First-principles data

## V3Fe in No. 223
r2SCAN meta-GGA results
shear modulus: 88.2 GPa
Young's modulus: 228 GPa
Poisson ratio: 0.29
density: 6.94 g/cm³
hydrostatic bulk modulus: 184 GPa
universal anisotropy index: 0.54

## Mo3CrGa2C2 in No. 156
r2SCAN meta-GGA results
shear modulus: 104 GPa
Young's modulus: 264 GPa
Poisson ratio: 0.27
density: 8.08 g/cm³
hydrostatic bulk modulus: 189 GPa
universal anisotropy index: 0.22

## HfZrGa2 in No. 38
r2SCAN meta-GGA results
shear modulus: 80.3 GPa
Young's modulus: 199 GPa
Poisson ratio: 0.24
density: 9.01 g/cm³
hydrostatic bulk modulus: 127 GPa
universal anisotropy index: 0.85

## Ca3AsN in Pm-3m
r2SCAN meta-GGA results
shear modulus: 57.0 GPa
Young's modulus: 133 GPa
Poisson ratio: 0.17
density: 3.26 g/cm³
hydrostatic bulk modulus: 66.4 GPa
universal anisotropy index: 0.06

## HfNiP in Pnma
r2SCAN meta-GGA results
shear modulus: 96.9 GPa
Young's modulus: 251 GPa
Poisson ratio: 0.29
density: 10.8 g/cm³
hydrostatic bulk modulus: 202 GPa
universal anisotropy index: 0.15

## Sr2GdO4 in No. 55
r2SCAN meta-GGA results
shear modulus: 43.8 GPa
Young's modulus: 114 GPa
Poisson ratio: 0.31
density: 5.85 g/cm³
hydrostatic bulk modulus: 95.9 GPa
universal anisotropy index: 0.39

## La3Pd2Zn2Si4 in No. 71
r2SCAN meta-GGA results
shear modulus: 45.2 GPa
Young's modulus: 117 GPa
Poisson ratio: 0.30
density: 6.39 g/cm³
hydrostatic bulk modulus: 94.7 GPa
universal anisotropy index: 0.07

## WCo2Ir in No. 63
r2SCAN meta-GGA results
shear modulus: 145 GPa
Young's modulus: 371 GPa
Poisson ratio: 0.28
density: 16.2 g/cm³
hydrostatic bulk modulus: 283 GPa
universal anisotropy index: 0.19

## ZrMnPd6 in No. 123
r2SCAN meta-GGA results
shear modulus: 63.7 GPa
Young's modulus: 170 GPa
Poisson ratio: 0.33
density: 10.5 g/cm³
hydrostatic bulk modulus: 169 GPa
universal anisotropy index: 1.3

## SrTiV2O8 in No. 164
r2SCAN meta-GGA results
shear modulus: 34.7 GPa
Young's modulus: 91.3 GPa
Poisson ratio: 0.32
density: 3.47 g/cm³
hydrostatic bulk modulus: 80.2 GPa
universal anisotropy index: 0.91

## ScTe in P4/nmm
r2SCAN+rVV10 results
shear modulus: 34.4 GPa
Young's modulus: 86.6 GPa
Poisson ratio: 0.26
density: 5.71 g/cm³
hydrostatic bulk modulus: 56.2 GPa
universal anisotropy index: 1.4
lab value: ScTe (hexagonal, P63/mmc): density 5.65 g/cm³ (298 K)

## Ca2Ru5Ga9 in No. 139
r2SCAN meta-GGA results
shear modulus: 76.2 GPa
Young's modulus: 193 GPa
Poisson ratio: 0.26
density: 7.99 g/cm³
hydrostatic bulk modulus: 136 GPa
universal anisotropy index: 0.20